Simulation summary

According to r²SCAN + transition-state theory with a kT/h prefactor, a dangling bond on a Si atom back-bonded to two Si atoms and one O atom near the HfO2/SiO2/Si(001) interface (model 2) (0.5 Å into the Si from interface 4, the lower (001) face of Si against SiO2, total charge 0, reaction: Si• + H2 → Si-H + H) (remark: one path at one site in one model; the released atom ends up bonded, not free; the same calculation in HSE06 missed its lab check) has a log₁₀ of the forward reaction rate (s⁻¹) including zero-point energy at 125 °C of 2.7, a log₁₀ of the forward reaction rate (s⁻¹) including zero-point energy at 400 °C of 7.1, a log10 of the backward rate constant in s⁻¹, including ZPE correction, at 125 °C of 1.0 and a log10 of the backward rate constant in s⁻¹, including ZPE correction, at 400 °C of 6.1.
At the HSE06 + transition-state theory with a kT/h prefactor level, a threefold-coordinated Si with two O and one Si neighbours and an unpaired dangling bond, near the SiO2/Si(001) interface (model 2) (0.9 Å into the amorphous SiO2 from interface 1, total charge +1, reaction: Si-H + H on an anion → bare Si + H2) (remark: one path at one site in one model; the bonds that change differ from those named; the reactants have a lower arrangement; this method missed its lab check) shows a log₁₀ of the forward reaction rate (s⁻¹) including zero-point energy at 125 °C of 10.2 and a log₁₀ of the forward reaction rate (s⁻¹) including zero-point energy at 400 °C of 11.5.
At the HSE06 + transition-state theory with a kT/h prefactor level, a threefold-coordinated C atom with one dangling bond and three Si neighbours, near the interface between SiO2 and 4H-SiC(1-100) (0.2 Å into the 4H-SiC from interface 1, total charge 0, reaction: C• + H2 → C-H + H) (remark: one path at one site in one model; this method missed its lab check) shows a log₁₀ of the forward reaction rate (s⁻¹) including zero-point energy at 125 °C of 7.6, a log₁₀ of the forward reaction rate (s⁻¹) including zero-point energy at 400 °C of 10.0, a log10 of the backward rate constant in s⁻¹, including ZPE correction, at 125 °C of 7.4 and a log10 of the backward rate constant in s⁻¹, including ZPE correction, at 400 °C of 9.9.
According to r²SCAN + transition-state theory with a kT/h prefactor, near-interface trivalent germanium (two Ge back bonds, one O back bond), GeO2 on Ge(001) (0.9 Å into the Ge from interface 1, total charge +1, reaction: Ge-H + H on an anion → bare Ge + H2) (remark: one path at one site in one model; the reactants have a lower arrangement; not checked against measurements) has a log₁₀ of the forward reaction rate (s⁻¹) including zero-point energy at 125 °C of 4.1 and a log₁₀ of the forward reaction rate (s⁻¹) including zero-point energy at 400 °C of 8.0.